Computed values

Cr4OS3Cl4 (Pmm2) | rev-vdW-DF2 (remark: doubtful: the gap is so narrow that the bands may be crossed or inverted) | calculated band gap: 0.02 eV
hexagonal SiO2 (P6322) | DFT-LDA | calculated band gap: 6.23 eV; vs experimental value: SiO2 (phase not stated): band gap = 9.0 eV (indirect)
orthorhombic SnSiO4 (Cmmm), on the lattice of GeSiO4 | HSEsol | calculated band gap: 5.48 eV
orthorhombic Fe3Co4Ni5 intermetallic (Pmm2), +5.4% shear strain between [001] and [010] | GGA-PBEsol | calculated band gap: 0.00 eV
Ga4Se3S (P3m1) | PBE0@PBE | calculated band gap: 2.43 eV
Y2ZrO5 (C2/c), +0.75% biaxial strain in the (001) plane | GGA-PBE | calculated band gap: 4.12 eV
tetragonal lead hafnium niobium oxide (Pb2HfNbO6) (I4mm) | GGA-PBE | calculated band gap: 0.00 eV
orthorhombic chromium titanium hafnium nitride (CrTi2HfN4) (Pmmm), +2% biaxial strain in the (001) plane | GGA-PBEsol | calculated band gap: 0.00 eV
InGa3TeSe3 (P3m1), +1% biaxial strain in the (0001) plane | PBE+D3 | calculated band gap: 0.00 eV
orthorhombic Al2B3N4P (Imm2), +1.12% shear strain between [001] and [100] | PBE+D3 | calculated band gap: 0.98 eV
rhombohedral Li4NCl (R-3m), -3% biaxial strain in the (0001) plane | WC | calculated band gap: 1.57 eV
tetragonal TaKO2S (P4/mmm), at 20 GPa | GW (G0W0@PBE) | calculated band gap: 1.48 eV
HfSnS4 (P-3m1) | HSE06 hybrid DFT | calculated band gap: 1.72 eV
marcasite-type RuP2 (Pnnm) | GW (G0W0@PBE) | calculated band gap: 0.87 eV; vs experimental value: optical gap = 0.8 eV (300 K, direct)
tetragonal Al3As2Sb (I-4m2) | DFT-LDA | calculated band gap: 1.24 eV
CdSbS2Br (C2/m), -1.5% uniaxial strain along [100] | HSE06@PBE | calculated band gap: 2.27 eV
hafnium sulfide (HfS3), two-dimensional crystal | HSE06 hybrid DFT | calculated band gap: 2.00 eV
WMoSSe3 (Cm), +5.4% shear strain between [010] and [100] | GFN1-xTB (tight binding) | calculated band gap: 1.22 eV
4H-GeC (P63mc) | GW (G0W0@PBE) | calculated band gap: 2.83 eV
tetragonal RhNiAl2 intermetallic (P4/mmm) | r2SCAN meta-GGA | calculated band gap: 0.00 eV
hexagonal tungsten molybdenum nitride (W4MoN5) (P-6m2), +2% biaxial strain in the (0001) plane, other dimensions held | GGA-PBEsol | calculated band gap: 0.00 eV
4H-Ge (P63/mmc), -3% biaxial strain in the (10-10) plane | PBEsol0 (remark: doubtful: the step to a band edge, which was taken from another method's bands, may not hold here) | calculated band gap: 0.26 eV
ilmenite NaBiO3 (R-3), +3.6% shear strain between [11-20] and [1-100] | PBE+D3 | calculated band gap: 0.93 eV; vs experimental value: unstrained NaBiO3 (R-3): band gap = 2.6 eV
orthorhombic Sn2CSi5 (Cmm2), -0.75% uniaxial strain along [010] | PBE0 (remark: doubtful: the k-points may have missed a band edge, or a crossing of bands) | calculated band gap: 0.41 eV